DFT results

| compound | symmetry | case | experiment | theory | remark | vacuum work function [eV] |
|---|---|---|---|---|---|---|
| nickel diantimonide (NiSb2) | Pnnm | (010) face, film 9.5 angstroms in thickness | - | GGA-PBE | - | 4.53 |
| tantalum titanium silicide TaTiSi2 | Cmmm | (100) face, film 8.9 angstroms in thickness | - | GGA-PBE | - | 4.06 |
| RhSn intermetallic | P213 | (001) face, film 5.1 angstroms in thickness | - | optB88-vdW | - | 4.61 |
| BiPd | P63/mmc | (10-10) surface, 3.7 Å film | - | GGA-PBE | - | 4.65 |
| Ge3C (100) | P-4m2 | film 5.4 angstroms in thickness | - | GGA-PBEsol | - | 4.82 |
| HfSnS2Se2 | P2/m | sheet, 2 layers | - | DFT-LDA | - | 6.10 |
| Ga3P2Sb (010) | Imm2 | film 6.1 angstroms in thickness | - | GGA-PBEsol | - | 4.64 |
| VCl3 | R-3 | sheet, 2 layers | - | DFT-LDA | - | 5.81 |
| Ti5C2N3 (100) | C2/m | film 17.5 angstroms in thickness | - | GGA-PBE | - | 4.19 |
| HfTiSi4 | P2/c | (001) surface, 6.3 Å film | - | GGA-PBEsol | - | 4.29 |
| manganese ruthenium phosphide MnRuP2 | Pmc21 | (010) face, film 18.3 angstroms in thickness | - | r2SCAN+rVV10 | doubtful | 4.23 |
| 211 MAX phase vanadium aluminum carbide (10-10) | - | film 7.6 angstroms in thickness | - | r²SCAN | - | 4.06 |
| Hf3S2Se2Te2 | C2/m | sheet, 1 layer | - | PBE+D3(BJ) | - | 4.86 |
| SbVN2Cl2 | R3m | sheet, 1 layer | - | PBE+D3(BJ) | doubtful | 5.80 |
| ZrNbN2 | P-6m2 | (11-20) surface, 9.2 Å film | - | r2SCAN+rVV10 | - | 4.01 |
| Nb2AsP | Pc | (010) surface, 4.8 Å film | - | GGA-PBEsol | - | 4.77 |
| Li2BaGa2 intermetallic | I4/mmm | (100) face, film 7.4 angstroms in thickness | - | GGA-PBEsol | - | 3.29 |
| SnSi2CGe2 | Imm2 | (100) surface, 5.8 Å film | - | rev-vdW-DF2 | - | 4.96 |
| SrCu2Ge2 | I4/mmm | (100) surface, 8.4 Å film | - | PBE+D3(BJ) | - | 3.92 |
| Hf2ZrCN2 (10-10) | P-3m1 | film 11.3 angstroms in thickness | - | r2SCAN+rVV10 | - | 3.89 |
| MoOs intermetallic | P-6m2 | (11-20) face, film 6.9 angstroms in thickness | - | GGA-PBE | - | 3.84 |
| FeCoPd intermetallic | I4mm | (100) face, film 7.2 angstroms in thickness | - | GGA-PBEsol | - | 4.32 |
| CdI2-type iron(II) bromide | - | nanosheet, 2 ML | - | GGA-PBE | - | 5.11 |
| HfCoNiSi2 | I-4m2 | (100) surface, 5.6 Å film | - | GGA-PBE | - | 4.58 |
| MoSi2 | - | (001) film, about 8 Å thick | - | rev-vdW-DF2 | - | 4.64 |
| yttrium cobalt boride YCo2B2 | I4/mmm | (101) face, film 10.0 angstroms in thickness | - | r²SCAN | - | 4.84 |
| CdAg | P-6m2 | (11-20) surface, 10.5 Å film | - | GGA-PBEsol | - | 4.25 |
| Hf2TiCN2 (010) | Imm2 | film 9.0 angstroms in thickness | - | GGA-PBE | - | 2.79 |
| tetragonal cesium superoxide (001) | - | film 14.3 angstroms in thickness | - | r²SCAN | - | 4.34 |
| hcp Tc | P63/mmc | (10-10) surface, 4.7 Å film | Tc (P63/mmc): work function = 4.58 eV (polycrystal) | GGA-PBEsol | - | 4.61 |
| WReS2Te2 | Pm | nanosheet, 1-layer | - | DFT-LDA | doubtful | 4.24 |
| PtNiZn2 intermetallic | - | (110)-cut slab, ~9 Å slab cut parallel to the {101} planes of the tetragonal parent structure | - | GGA-PBEsol | - | 4.98 |